DFT results

tetragonal In2Mg4N in I41/amd, no. 141, (1 1 0) slab, 7.7 Å thick film by HSE06 (remark: doubtful) => N(E) within ~0.2 eV of EF 0.342 states/eV per atom